We ran LDA on K₂S (potassium sulphide) (#225) (at 1.5 GPa) and found that its calculated direct gap E_g,dir is 2.665 eV.

When GeSiC₂ (#115) (+0.5% uniaxial strain along [001]) is calculated with PBEsol, the electron effective mass m* is 0.30 m₀.